Within DFT-r2SCAN, Ca3 Sb1 in C2/m, No. 12 is found to have a calculated band gap E$_{g}$ of 0.00 eV.
Ba1 Cu3 Nb1 O5 in P222$_{1}$, No. 17 was studied in DFT-HSE06, where its calculated band gap E$_{g}$ equals 2.28 eV.
Within DFT-HSE06, Ca$_{3}$Ge$_{3}$V$_{2}$O$_{12}$ garnet is found to have a calculated band gap E$_{g}$ of 3.25 eV.
Within GW (G0W0@HSE06), Bi1 Na11 O16 Sn4 in P2, No. 3 (start: HSE06) is found to have a calculated band gap E$_{g}$ of 3.40 eV.
In1 Nb1 Sn1 in P6$_{2}$22, No. 180 was studied in DFT-r2SCAN, where its calculated band gap E$_{g}$ equals 0.00 eV.
Fe1 Hf1 Mn1 N3 in P6$_{3}$mc, No. 186 was studied in DFT-r2SCAN, where its calculated band gap E$_{g}$ equals 0.88 eV.
Ir1 S3 Sc1 in P2$_{1}$/m, No. 11 was studied in r2SCAN+rVV10, where its calculated band gap E$_{g}$ equals 0.00 eV.
Rh2O3(II)-type Fe2O3 in Pbcn was studied in DFT-r2SCAN, where its calculated band gap E$_{g}$ equals 1.15 eV. Experiment gives Fe2O3 (hematite, R-3c) a band gap of 2.2 eV (direct).
Within DFT-HSE06, ZnBeSi2N4 in I-4 is found to have a calculated band gap E$_{g}$ of 4.79 eV.
SrMgF4 in Cmc21 was studied in DFT-r2SCAN, where its calculated band gap E$_{g}$ equals 7.75 eV.
Within DFT-HSE06, Zr9VO20 in P1 is found to have a calculated band gap E$_{g}$ of 3.19 eV.
Bi3 Cu3 Ni2 in P4/mmm, No. 123 was studied in r2SCAN+rVV10, where its calculated band gap E$_{g}$ equals 0.00 eV.